Simulation summary

r2SCAN+rVV10 gives ZnCo2S4 [Fd-3m] a formation energy of -0.66 eV per atom.
r²SCAN gives zirconium titanium nitride (ZrTi₄N₂) [R3̄m] a formation energy of -1.16 eV per atom.
r2SCAN+rVV10 gives potassium gold telluride (KAuTe) [P6₃/mmc] a formation energy of -0.74 eV per atom.
r2SCAN+rVV10 gives H₃NaO₆Se₂ [P2₁/c] a formation energy of -1.09 eV per atom. In the lab, H3NaO6Se2 (P21/c) shows a formation enthalpy of -1316.6 kJ/mol, or -1.1372 eV/atom (single crystal, 298.15 K, solution/reaction calorimetry).
r²SCAN gives zirconium nitride (Zr₈N₅) [P4̄m2] a formation energy of -1.53 eV per atom.
r²SCAN gives K4Bi2O5 [P-1] a formation energy of -1.51 eV per atom.
r2SCAN+U gives cesium zinc phosphide (Cs₄ZnP₂) [R3̄m] a formation energy of -0.52 eV per atom.
HSE predicts that copper cadmium gallium telluride (CuCd₂GaTe₄) [I4̄2m] has a formation energy of -0.49 eV per atom.